Q: What does r2SCAN with spin–orbit coupling give for BiAl2S4 (P4/nnc)?
A: The undoped conductivity over relaxation time (900 K) is 2.7e-05 ×10¹⁸ per Ω m s.